First-principles data

| formula | symmetry | method | electron density of states mass [m_e] | effective density of conduction states at 300 K [per cm³] | distance to the next conduction band [eV] | hole mass [m_e] | hole density of states mass [m_e] | effective density of valence states at 300 K [per cm³] |
|---|---|---|---|---|---|---|---|---|
| Li6GeO4Br2 | No. 216 | r2SCAN | 0.47 | 8.1e+18 | 2.29 | 16 | 32 | 4.5e+21 |